Computed values

Within LDA, polar o-HfO2 co-doped on the cation sublattice with Al (6.25%) and Ta (6.25%) ((001) film at 0% biaxial strain, one quasi-random Hf28Al2Ta2O64 cell, uniform polarization reversal through the tetragonal structure) (remark: not checked against measurements; the tetragonal structure is distorted) is found to have a ferroelectric switching energy barrier of 60.2 meV per formula unit, an energy difference between the reversed and initial states at fixed dopant positions of 2.4 meV per formula unit and a Psp (half the switching charge along c) of 52.8 μC/cm2.
Within HSE06 on r2SCAN+rVV10 geometries, La-substituted polar orthorhombic ZrO2 with La on 6.25% of cation sites and 1.56% of the O sites vacant to compensate it ((111) film at 0% biaxial strain, one quasi-random Zr30La2O63 cell, uniform polarization reversal with oxygen crossing the cation planes, through Pbcm) (remark: not checked against measurements) is found to have a ferroelectric switching energy barrier of 152.5 meV per formula unit.
Within r2SCAN, wurtzite AlN with Mg on 8.33% of the cation sites and Si on 8.33% of the cation sites ((0001) film at -3% biaxial strain, one quasi-random Al40Mg4Si4N48 cell, lowest unconstrained path found for polarization reversal in 48 formula units) (remark: not checked against measurements) is found to have a ferroelectric switching energy barrier of 88.3 meV per formula unit.
polar orthorhombic (Pca21) ZrO2 with Sr on 3.12% of the cation sites and W on 3.12% of the cation sites (stress-free, one quasi-random Zr30SrWO64 cell, uniform polarization reversal with oxygen crossing the cation planes, through Pbcm) was studied in PBEsol (remark: not checked against measurements), where its ferroelectric switching energy barrier equals 129.8 meV per formula unit, its energy difference between the reversed and initial states at fixed dopant positions equals 0.5 meV per formula unit and its Psp (half the switching charge along c) equals 67.0 μC/cm2.
Within PBEsol, polar o-HfO2 co-doped on the cation sublattice with Sc (12.5%) and W (6.25%) (stress-free, one quasi-random Hf26Sc4W2O64 cell, lowest unconstrained path found for polarization reversal in 32 formula units) (remark: not checked against measurements) is found to have a ferroelectric switching energy barrier of 38.7 meV per formula unit.
Hf0.5Zr0.5O2 in space group Pca2₁ (No. 29) ((101) film at +1% biaxial strain, one quasi-random Hf16Zr16O64 cell, uniform polarization reversal with oxygen crossing the cation planes, through Pbcm) was studied in LDA (remark: not checked against measurements), where its ferroelectric switching energy barrier equals 168.5 meV per formula unit and its Psp (half the switching charge along c) equals 67.9 μC/cm2.
N-substituted o-ZrO2 (Pca2₁, polar) with N on 3.12% of anion sites and compensating vacancies on 1.56% of O sites ((111) film at -2% biaxial strain, Zr32O61N2 cell, uniform polarization reversal through the tetragonal structure) was studied in r2SCAN (remark: not checked against measurements), where its ferroelectric switching energy barrier equals 28.5 meV per formula unit, its energy difference between the reversed and initial states at fixed dopant positions equals 16.9 meV per formula unit and its Psp (half the switching charge along c) equals 50.0 μC/cm2.
Lu-substituted polar orthorhombic Hf0.5Zr0.5O2 with Lu on 6.25% of cation sites and 1.56% of the O sites vacant to compensate it ((111) film at 0% biaxial strain, one quasi-random Hf15Zr15Lu2O63 cell, uniform polarization reversal through the tetragonal structure) was studied in HSE06 on r2SCAN+rVV10 geometries (remark: not checked against measurements; probably an upper bound), where its ferroelectric switching energy barrier equals 46.8 meV per formula unit.
Within LDA, Ti-substituted Pca2₁ HfO2, 12.5% of cation sites ((001) film at 0% biaxial strain, one quasi-random Hf28Ti4O64 cell, uniform polarization reversal through the tetragonal structure) (remark: not checked against measurements) is found to have a ferroelectric switching energy barrier of 65.5 meV per formula unit, an energy difference between the reversed and initial states at fixed dopant positions of 1.9 meV per formula unit and a Psp (half the switching charge along c) of 58.5 μC/cm2.
Within PBEsol, wurtzite GaN with Lu on 33.3% of the cation sites ((0001) film at -1% biaxial strain, one quasi-random Ga32Lu16N48 cell, lowest unconstrained path found for polarization reversal in 48 formula units) (remark: not checked against measurements) is found to have a ferroelectric switching energy barrier of 74.7 meV per formula unit.
polar o-Hf0.5Zr0.5O2 co-doped on the cation sublattice with Ba (6.25%) and W (6.25%) (stress-free, one quasi-random Hf14Zr14Ba2W2O64 cell, uniform polarization reversal through the tetragonal structure) was studied in HSE06 on r2SCAN+rVV10 geometries (remark: not checked against measurements; the tetragonal structure is distorted), where its ferroelectric switching energy barrier equals 9.5 meV per formula unit.
polar orthorhombic (Pca21) Hf0.5Zr0.5O2 with Sc on 12.5% of the cation sites and W on 6.25% of the cation sites (stress-free, one quasi-random Hf13Zr13Sc4W2O64 cell, lowest unconstrained path found for polarization reversal in 32 formula units) was studied in HSE06 on r2SCAN+rVV10 geometries (remark: not checked against measurements), where its ferroelectric switching energy barrier equals 20.4 meV per formula unit.